With DFT-PBEsol, we obtain for BeO (space group I4/m) (+4.5% biaxial strain in the (001) plane) (remark: without LO-TO splitting) a top zone-centre optical mode of 946 cm^-1. As measured, unstrained BeO (bromellite, P63mc) has a highest zone-centre phonon of 1097 cm⁻¹ (Raman).
With DFT-PBEsol, we obtain for MgZrF6 (space group Fm-3m, #225) (remark: without LO-TO splitting) a top zone-centre optical mode of 646 cm^-1.
Calculations on Ba3Ta2O8 (space group R-3m, #166) with hybrid DFT (HSE06) (remark: without LO-TO splitting) yield a top zone-centre optical mode of 892 cm^-1.
With HSE06+D3, we obtain for O (space group P3_221, #154) (remark: without LO-TO splitting) a top zone-centre optical mode of 1055 cm^-1.